Simulation summary

An O atom (bonded to 2 In and 2 Zn; 2.72 Å from the defect) at an O vacancy holding one H (charge +1; as H on metal; the missing O was bonded to 3 In and 1 Zn; nearest metals Zn at 1.8 Å, In at 2.1 Å, In at 2.4 Å, In at 2.5 Å and Ga at 3.6 Å) in amorphous InGaZnO4 was studied in LAK on r²SCAN geometries (remark: such values missed their lab check; a learned potential made the glass), where its ¹⁷O quadrupolar coupling constant C_Q equals -1.82 MHz.